rev-vdW-DF2//r2SCAN+rVV10 gives the reaction C4H7O2* + H* → nPrCOOH at a full inhibitor layer of butanoic acid (bound by nPrCOOH + OH* → C4H7O2* + H2O; 5.0 per nm²) on OH-terminated amorphous HfO2 (6.7 OH nm⁻²) (surface cell area 1.19 nm²) (remark: r2SCAN+rVV10 missed its lab check on layers' densities and losses; one patch of a glass that a learned potential made) an activation barrier of 1.30 eV, a reaction energy (to the adsorbed products) of 1.29 eV, a reaction energy (to the separated products) of 2.27 eV and a desorption energy of the gaseous product of 0.98 eV.
r2SCAN+rVV10 predicts that the reaction Pt(MeCp)Me3 → C9H15Pt* + H* (dissociative adsorption) on clean Ru(0001) (1.01 nm² supercell) (remark: this method missed its lab check on barriers) has an activation barrier (from the adsorbed state) of 0.17 eV, a transition-state energy (relative to the separated reactants) of -1.61 eV, a reverse barrier of 0.79 eV and an overall barrier (largest rise from any state to a later one) of 0.17 eV.